{"formula": "NbAuSe2 (11-20) surface", "sg": "P6_3/mmc", "case": "8.5 Å thick", "xc": "DFT-HSE06", "remark": "doubtful", "work function [eV]": 4.38}
{"formula": "TiRuRhIn (110) surface", "sg": "F-43m", "case": "8.8 Å thick", "xc": "DFT-PBEsol", "work function [eV]": 4.46}
{"formula": "NbS2", "sg": "R-3m", "case": "sheet, 4L", "xc": "r2SCAN+D3(BJ)", "work function [eV]": 5.42}
{"formula": "CaY2Te3", "case": "(010) film, thickness of about 9 Å, with substitution of the outermost Ca by Pb", "xc": "DFT (LDA)", "work function [eV]": 3.39}
{"formula": "NbSe4 (100) surface", "sg": "P4/mcc", "case": "11.8 Å thick", "xc": "DFT-PBEsol", "work function [eV]": 5.25}
{"formula": "HgI2", "case": "neutral vacancy on the I sublattice (V(I)) (site 1 of 3) in a sheet, 24-atom host supercell", "xc": "DFT-r2SCAN", "remark": "doubtful", "work function [eV]": 4.37}
{"formula": "Co3PdNi2 (11-20) surface", "sg": "P3m1", "case": "6.3 Å thick", "xc": "DFT-HSE06", "work function [eV]": 4.14}
{"formula": "Co3Sn4 (0001) surface", "sg": "R-3m", "case": "8.8 Å thick", "xc": "optPBE-vdW", "work function [eV]": 4.21}
{"formula": "Hf4AlP (101) surface", "sg": "P4/mcc", "case": "6.1 Å thick", "xc": "DFT-r2SCAN", "work function [eV]": 3.58}
{"formula": "NiAl2", "case": "(100) film, ≈13-Å-thick layer, film plane {111} in the underlying cubic frame, outermost Al exchanged for In", "xc": "DFT-r2SCAN", "remark": "doubtful: the cells may differ in a second way, such as a distortion that only some of them made, so their differences needn't come from the stated change", "work function [eV]": 4.09}
{"formula": "V11Co", "sg": "Immm", "case": "(001) surface, 12.3 Å film", "xc": "DFT-HSE06", "work function [eV]": 4.91}
{"formula": "HfTi2Al2", "case": "(100) film, ca. 7 Å thick, in the ordered crystal's own setting, outermost Al sites occupied by Ga", "xc": "DFT-PBEsol", "work function [eV]": 3.99}
{"formula": "Zr3TiSe2Te6", "sg": "P2/m", "case": "sheet, thickness 1 layer", "xc": "r2SCAN+D3(BJ)", "work function [eV]": 4.99}
{"formula": "ScAg2Zn", "sg": "Cmcm", "case": "(110) surface, 10.2 Å film", "xc": "DFT-r2SCAN", "work function [eV]": 3.73}
{"formula": "orthorhombic Cr2B (010) surface", "case": "3.6 Å thick", "xc": "TASK", "work function [eV]": 3.51, "experiment": "Cr2B (Fddd): work function = 2.46 eV (extrapolated to 0 K from linear high-temperature dependence)"}
{"formula": "V2Ru2Ga (001) surface", "sg": "Cmcm", "case": "8.3 Å thick", "xc": "DFT-HSE06", "work function [eV]": 4.79}